At the r2SCAN+D3(BJ) level, trigonal HfRe3S6Te2 (space group P3m1) (remark: without LO-TO splitting) shows a top zone-centre optical mode of 399 cm⁻¹. At the r2SCAN level, tetragonal Mg5CdZn4Sn2 (space group I4/mmm) (under biaxial strain of +2.4% in the (001) plane) (remark: without LO-TO splitting) shows a top zone-centre optical mode of 233 cm⁻¹.